When Cu2LiSi [Fm-3m] is calculated with WC, the density of states within about 0.2 eV of the Fermi level is 0.223 states/eV per atom and the mean Fermi velocity is 10.73 10⁵ m/s.
We ran r2SCAN on the neutral H interstitial (H_i) in Cr2CuO4 [Fd-3m] (28-atom cell, from the pure elements) and found that its formation energy is -0.1 eV.
When the (110) surface of FeSi2 [Fm-3m] (9.4 Å film) is calculated with LDA, the surface energy is 2.0 J/m2.
When a (010)-oriented BiSrO2Cl surface [P21/m] (4.2 Å film) is calculated with HSE06, the electron affinity is 2.4 eV.